Simulation summary

| Compound | Symmetry | Case | Theory | Remark | Result |
|---|---|---|---|---|---|
| NbC | Fm-3m, #225 | diffusion of interstitial Os | r²SCAN | not checked against measurements | activation energy for migration in three dimensions 1.25 eV; highest saddle-point energy along the Os diffusion path relative to bulk Os 9.98 eV |
| diffusion of the interstitial O in bulk RuAl | - | - | r²SCAN | this method missed its lab check | migration barrier Em 1.60 eV |
| TaN | P-62m | Ir migration by the interstitial mechanism | optB86b-vdW on r2SCAN geometries | not checked against measurements | migration energy along [001] 2.87 eV; upper bound on the migration barrier for three-dimensional diffusion 3.73 eV |
| ZrSi2 | Cmcm, #63 | vacancy-mediated migration of Zn, replacing Si, paired with a vacancy on the Si sublattice, axis lengths c < a < b | RPBE on r2SCAN geometries | not checked against measurements; activation energies built on it missed their lab check | migration energy along [001] 1.22 eV; upper-bound migration barrier for diffusion in the (010) plane 1.33 eV; upper bound on the migration barrier for three-dimensional diffusion 1.75 eV; energy of the highest solute–vacancy exchange transition state above the lowest-energy solute–vacancy pair 1.21 eV |
| Ni vacancy on Al-terminated D513 Ni2Al3(10-11) | - | bulk-truncated surface, most stable termination | GGA-PBEsol | the same calculation in r2SCAN missed its lab check on pure metals' adatoms; a lower path may exist; may not be converged with the cell's size | migration energy along [010] 1.85 eV; diffusion activation energy Q = E_f + Em along [010], stoichiometric crystal at 300 °C 2.21 eV; diffusion barrier along [010] measured from the lowest-energy metastable state on the pathway 1.81 eV |
| wurtzite BeO | P6_3mc, #186 | diffusion of interstitial Ag, path: the lowest for long-range travel within one plane, charge 0 | GGA-PBEsol | not checked against measurements | diffusion barrier 1.42 eV |
| W2C | P-31m | Zr migration by the vacancy mechanism, on W's site, paired with a vacancy of W | PBEsol on r2SCAN geometries | not checked against measurements; activation energies built on it missed their lab check | activation energy for migration within the (001) plane 3.22 eV; upper bound on the migration barrier for three-dimensional diffusion 3.32 eV; energy of the highest solute–vacancy exchange transition state above the lowest-energy solute–vacancy pair 2.77 eV |
| diffusion of the interstitial N along the coincidence interface of Al-terminated θ-CuAl2(001) with TiN(001) | - | coincidence-site match of 1:4 surface cells, θ = 0°, TiN strain 0.3%, 0.3% | GGA-PBEsol | the same calculation in r2SCAN missed its lab check; an idealized interface | migration energy along [010] 1.81 eV; migration energy along [-100] 1.81 eV; minimum migration barrier over directions, relative to the bulk value 0.25 eV; migration barrier in the easiest direction minus the bulk's, plus the segregation energy 0.21 eV |